With LAK on r2SCAN geometries, we obtain for an In atom (bonded to 6 O; 3.89 Å from the defect) at interstitial H (charge +1; as a hydroxyl; nearest metals Zn at 2.5 Å, Zn at 2.5 Å, In at 2.8 Å, In at 2.8 Å and Ga at 2.9 Å) in low-density a-InGaZnO4 (ρ = 5.24 g/cm³) (remark: such values missed their lab check, which had only other elements; a learned potential made the glass; includes a lasting rearrangement of the glass) a ¹¹⁵In C_Q of -218 MHz.